Calculated properties

Calculations on the P63mc phase of GaN incorporating 2.7×10²¹ Si atoms per cm³ in place of 6.25% of its Ga atoms (neutral dopants on a regular lattice, r2SCAN cell of the dopant-free crystal, SOC off) with TASK on r²SCAN geometries (remark: the same calculation in HSE06 missed its lab check) yield an optical effective mass of the electrons of 0.621 m_e and a unscreened plasma energy of 2.47 eV. With r²SCAN, we obtain for InGaZnO4 (space group R3m) doped with 3.1×10²¹ cm⁻³ Sn on 25% of the Ga sites (crystal with separate Ga and Zn layers, neutral dopants in a periodic supercell, undoped r2SCAN lattice parameters, without SOC) (remark: the same calculation in HSE06 missed its lab check) an optical effective mass of the electrons of 0.691 m_e and a unscreened plasma energy of 2.47 eV. With HSE06 on r²SCAN geometries, we obtain for InGaZnO4 (R3m) with Zr on 25% of the Ga sites (3.1×10²¹ cm⁻³) (crystal with Ga and Zn in separate layers, periodic array of neutral dopants, at the undoped r2SCAN lattice, no spin-orbit coupling) (remark: this method missed its lab check) an optical effective mass of the electrons of 0.597 m_e and a unscreened plasma energy of 2.66 eV. With r²SCAN, we obtain for SnO2 (P42/mnm) with H on 3.12% of the O sites (1.7×10²¹ cm⁻³) (periodic array of neutral dopants, at the undoped r2SCAN lattice, no spin-orbit coupling) (remark: the same calculation in HSE06 missed its lab check; the mass is rough, as the band is strongly mixed) an optical effective mass of the electrons of 0.627 m_e and a unscreened plasma energy of 1.95 eV. Calculations on SiGe (F-43m) with Bi replacing 1.56% of the Ge atoms (3.7×10²⁰ cm⁻³) (neutral dopants arranged periodically in an ordered alloy, fixed undoped r2SCAN cell, without spin-orbit interaction) with TASK on r²SCAN geometries (remark: the same calculation in HSE06 missed its lab check; the mass is rough, as the band is strongly mixed) yield an optical effective mass of the electrons of 0.312 m_e and a unscreened plasma energy of 1.27 eV. Calculations on diamond-structure Ge (Fd-3m) in which P replaces 1.85% of the atoms (N_P = 8.1×10²⁰ cm⁻³) (neutral dopants in a periodic supercell, undoped r2SCAN lattice parameters, without SOC, CBM taken at L) with HSE06 on r²SCAN geometries (remark: this method missed its lab check; the sampled k-points may miss some valleys) yield an optical effective mass of the electrons of 0.182 m_e and a unscreened plasma energy of 2.48 eV. With LAK on r²SCAN geometries, we obtain for InGaZnO4 (space group R3m) doped with 3.1×10²¹ cm⁻³ Lu on 25% of the Zn sites (crystal with separate Ga and Zn layers, neutral dopants in a periodic supercell, undoped r2SCAN lattice parameters, without SOC) (remark: the same calculation in HSE06 missed its lab check) an optical effective mass of the electrons of 0.645 m_e and a unscreened plasma energy of 2.56 eV. With r²SCAN, we obtain for Sb-doped 3C-SiC (F-43m, 7.6×10²⁰ cm⁻³, 1.56% of C sites substituted) (neutral dopants on a regular lattice, r2SCAN cell of the dopant-free crystal, SOC off) (remark: the same calculation in HSE06 missed its lab check) an optical effective mass of the electrons of 0.341 m_e and a unscreened plasma energy of 1.75 eV. Calculations on diamond-structure Ge (Fd-3m) in which As replaces 0.781% of the atoms (N_As = 3.4×10²⁰ cm⁻³) (neutral dopants in a periodic supercell, undoped r2SCAN lattice parameters, without SOC, CBM taken at L) with r²SCAN (remark: the same calculation in HSE06 missed its lab check; the sampled k-points may miss some valleys) yield an optical effective mass of the electrons of 0.142 m_e and a unscreened plasma energy of 1.82 eV. With LAK on r²SCAN geometries, we obtain for H-substituted In2O3 (Ia-3, 4.17% of the O sublattice, dopant concentration 1.9×10²¹ cm⁻³) (neutral dopants on a regular lattice, r2SCAN cell of the dopant-free crystal, SOC off) (remark: the same calculation in HSE06 missed its lab check) an optical effective mass of the electrons of 0.556 m_e and a unscreened plasma energy of 2.18 eV. Calculations on 4H-SiC (P63mc) with P on 6.25% of the Si sites (3.0×10²¹ cm⁻³) (periodic array of neutral dopants, site beside 4 C (quasi-cubic), at the undoped r2SCAN lattice, site symmetry 3m, no spin-orbit coupling) with r²SCAN (remark: the same calculation in HSE06 missed its lab check; another form is close in energy, and other methods may prefer it) yield an optical effective mass of the electrons of 0.520 m_e and a unscreened plasma energy of 2.83 eV. With r²SCAN, we obtain for hexagonal ZnO (P63mc) in which Nb substitutes for 2.08% of the Zn (dopant concentration 8.8×10²⁰ cm⁻³) (periodic array of neutral dopants, at the undoped r2SCAN lattice, site symmetry m, no spin-orbit coupling) (remark: the same calculation in HSE06 missed its lab check; another form is close in energy, and other methods may prefer it) an optical effective mass of the electrons of 0.535 m_e and a unscreened plasma energy of 2.13 eV. With LAK on r²SCAN geometries, we obtain for Sb-doped In2O3 (Ia-3, 9.5×10²⁰ cm⁻³, 3.12% of In sites substituted) (dopants: neutral and periodic, site neighbors: 6 O, lattice: undoped r2SCAN, site symmetry: -3, SOC: off) (remark: the same calculation in HSE06 missed its lab check; another form is close in energy, and other methods may prefer it) an optical effective mass of the electrons of 0.465 m_e and a unscreened plasma energy of 2.38 eV. Calculations on SnO2 (P42/mnm) with P on 6.25% of the Sn sites (1.7×10²¹ cm⁻³) (periodic array of neutral dopants, at the undoped r2SCAN lattice, no spin-orbit coupling) with HSE06 on r²SCAN geometries (remark: this method missed its lab check) yield an optical effective mass of the electrons of 0.419 m_e and a unscreened plasma energy of 2.38 eV. Calculations on Bi-doped 3C-SiC (F-43m, 4.5×10²⁰ cm⁻³, 0.926% of C sites substituted) (neutral dopants on a regular lattice, r2SCAN cell of the dopant-free crystal, SOC off) with r²SCAN (remark: the same calculation in HSE06 missed its lab check) yield an optical effective mass of the electrons of 0.323 m_e and a unscreened plasma energy of 1.38 eV. With r²SCAN, we obtain for GaN (P63mc) with Ge on 6.25% of the Ga sites (2.7×10²¹ cm⁻³) (periodic array of neutral dopants, at the undoped r2SCAN lattice, no spin-orbit coupling) (remark: the same calculation in HSE06 missed its lab check) an optical effective mass of the electrons of 0.636 m_e and a unscreened plasma energy of 2.44 eV. With LAK on r²SCAN geometries, we obtain for ZnO (P63mc) with Nb on 6.25% of the Zn sites (2.6×10²¹ cm⁻³) (periodic array of neutral dopants, at the undoped r2SCAN lattice, no spin-orbit coupling) (remark: the same calculation in HSE06 missed its lab check) an optical effective mass of the electrons of 0.599 m_e and a unscreened plasma energy of 2.47 eV. With HSE06 on r²SCAN geometries, we obtain for 3C-SiC (F-43m) with Te on 3.7% of the Si sites (1.8×10²¹ cm⁻³) (periodic array of neutral dopants, at the undoped r2SCAN lattice, site symmetry -43m, no spin-orbit coupling) (remark: this method missed its lab check; another form is close in energy, and other methods may prefer it) an optical effective mass of the electrons of 0.428 m_e and a unscreened plasma energy of 3.40 eV. Calculations on arsenic-doped SnO2 (space group P42/mnm) with 4.17% of the tin substituted (1.1×10²¹ dopant atoms/cm³) (neutral dopants on a regular lattice, r2SCAN cell of the dopant-free crystal, SOC off) with r²SCAN (remark: the same calculation in HSE06 missed its lab check; the mass is rough, as the band is strongly mixed) yield an optical effective mass of the electrons of 0.433 m_e and a unscreened plasma energy of 1.91 eV. With r²SCAN, we obtain for InGaZnO4 (space group R3m) doped with 3.1×10²¹ cm⁻³ Hf on 25% of the Zn sites (crystal with separate Ga and Zn layers, neutral dopants in a periodic supercell, undoped r2SCAN lattice parameters, without SOC) (remark: the same calculation in HSE06 missed its lab check) an optical effective mass of the electrons of 0.816 m_e and a unscreened plasma energy of 3.22 eV. With TASK on r²SCAN geometries, we obtain for P-4m2 Si3Ge doped with 1.5×10²¹ cm⁻³ Te (12.5% of the Ge sites) (neutral dopants arranged periodically in an ordered alloy, fixed undoped r2SCAN cell, without spin-orbit interaction) (remark: the same calculation in HSE06 missed its lab check; the sampled k-points may miss some valleys) an optical effective mass of the electrons of 0.475 m_e and a unscreened plasma energy of 2.96 eV. Calculations on cubic SiC (3C, F-43m) with 3.12% of the carbon atoms replaced by arsenic (1.5×10²¹ cm⁻³) (neutral dopants on a regular lattice, r2SCAN cell of the dopant-free crystal, SOC off) with LAK on r²SCAN geometries (remark: the same calculation in HSE06 missed its lab check) yield an optical effective mass of the electrons of 0.372 m_e and a unscreened plasma energy of 2.37 eV. Calculations on InGaZnO4 (R3m) with H on 1.56% of the O sites (7.7×10²⁰ cm⁻³) (crystal with Ga and Zn in separate layers, periodic array of neutral dopants, site beside 1 Ga and 3 Zn, at the undoped r2SCAN lattice, no spin-orbit coupling) with TASK on r²SCAN geometries (remark: the same calculation in HSE06 missed its lab check) yield an optical effective mass of the electrons of 0.441 m_e and a unscreened plasma energy of 1.55 eV. Calculations on GaAs (F-43m) with Sn replacing 1.56% of the Ga atoms (3.4×10²⁰ cm⁻³) (neutral dopants on a regular lattice, r2SCAN cell of the dopant-free crystal, SOC off) with r²SCAN (remark: the same calculation in HSE06 missed its lab check; the sampled k-points may miss some valleys) yield an optical effective mass of the electrons of 0.182 m_e and a unscreened plasma energy of 1.61 eV.